When NiPd3 (space group Pmm2) is calculated with DFT (r2SCAN), the mean net atomic charge of Ni from Bader analysis is 0.37 e and the mean net atomic charge of Pd from Bader analysis is -0.12 e. We ran DFT (r2SCAN) on Ce3Cu4Ge4 (space group Immm) and found that its mean net atomic charge of Ce from Bader analysis is 1.45 e, its mean net atomic charge of Cu from Bader analysis is -0.20 e and its mean net atomic charge of Ge from Bader analysis is -0.89 e. When RhCuCaO4 (space group C2/c) is calculated with r²SCAN+U, the mean net atomic charge of Ca from Bader analysis is 1.60 e, the mean net atomic charge of Cu from Bader analysis is 1.13 e, the mean net atomic charge of Rh from Bader analysis is 1.57 e and the mean net atomic charge of O from Bader analysis is -1.08 e. When Ni6Ce6P17 (space group I-43m) is calculated with DFT (r2SCAN), the mean net atomic charge of Ce from Bader analysis is 1.66 e, the mean net atomic charge of Ni from Bader analysis is -0.07 e and the mean net atomic charge of P from Bader analysis is -0.56 e. When Pd6NiCo (space group P4/mmm) is calculated with DFT (r2SCAN), the mean net atomic charge of Co from Bader analysis is 0.60 e, the mean net atomic charge of Ni from Bader analysis is 0.36 e and the mean net atomic charge of Pd from Bader analysis is -0.16 e. We ran DFT (r2SCAN) on Pd3U3Sb4 (space group I-43d) and found that its mean net atomic charge of U from Bader analysis is 1.62 e, its mean net atomic charge of Pd from Bader analysis is -0.93 e and its mean net atomic charge of Sb from Bader analysis is -0.52 e. When Ag2CeLaSb4 (space group P4mm) is calculated with r²SCAN+rVV10, the mean net atomic charge of La from Bader analysis is 1.52 e, the mean net atomic charge of Ce from Bader analysis is 1.48 e, the mean net atomic charge of Ag from Bader analysis is -0.16 e and the mean net atomic charge of Sb from Bader analysis is -0.67 e. When ScYRbBr6 (space group P-31c) is calculated with r²SCAN+rVV10, the mean net atomic charge of Rb from Bader analysis is 0.87 e, the mean net atomic charge of Y from Bader analysis is 2.06 e, the mean net atomic charge of Sc from Bader analysis is 1.59 e and the mean net atomic charge of Br from Bader analysis is -0.75 e. We ran DFT (r2SCAN) on Mg23La6C (space group Fm-3m) and found that its mean net atomic charge of Mg from Bader analysis is -0.20 e. When PdCoTe6 (space group P-1) is calculated with DFT (r2SCAN), the mean net atomic charge of Co from Bader analysis is 0.13 e, the mean net atomic charge of Pd from Bader analysis is -0.15 e and the mean net atomic charge of Te from Bader analysis is 0.00 e. We ran DFT (r2SCAN) on U2Li3NaS6 (space group C2/m) and found that its mean net atomic charge of Na from Bader analysis is 0.85 e, its mean net atomic charge of Li from Bader analysis is 0.91 e, its mean net atomic charge of U from Bader analysis is 2.09 e and its mean net atomic charge of S from Bader analysis is -1.29 e. We ran DFT (r2SCAN) on Ba2LaIr (space group R3m) and found that its mean net atomic charge of Ba from Bader analysis is 0.49 e, its mean net atomic charge of La from Bader analysis is 0.96 e and its mean net atomic charge of Ir from Bader analysis is -1.94 e. We ran DFT (r2SCAN) on Sc8Hf (space group I4/mmm) and found that its mean net atomic charge of Hf from Bader analysis is -3.62 e. When GaCoDy3Se7 (space group P63) is calculated with DFT (r2SCAN), the mean net atomic charge of Dy from Bader analysis is 1.91 e, the mean net atomic charge of Co from Bader analysis is 0.82 e, the mean net atomic charge of Ga from Bader analysis is 1.09 e and the mean net atomic charge of Se from Bader analysis is -1.09 e. When Pd3Ni2 (space group C2/c) is calculated with DFT (r2SCAN), the mean net atomic charge of Ni from Bader analysis is 0.30 e and the mean net atomic charge of Pd from Bader analysis is -0.20 e. We ran r²SCAN+rVV10 on C9H7ClN2O2 (space group P-1) and found that its mean net atomic charge of H from Bader analysis is 0.16 e.